Cl_O in low-density a-InGaZnO4 (5.24 g/cm³) (O site, original bond lengths 1.82 Å (Ga), 1.90 Å (Zn), 2.11 Å (In)) was studied in HSE06 (relaxed in HSE06) (remark: a learned potential made the glass; not checked against measurements; one site in one model), where its reaction energy for filling the oxygen vacancy with ½Cl2 (charge state 0 → +1, Fermi level at the CBM, negative if favorable) equals -1.70 eV and its reaction energy for filling the oxygen vacancy with ½Cl2 (charge state +2 → +1, Fermi level at the CBM, negative if favorable) equals -2.72 eV.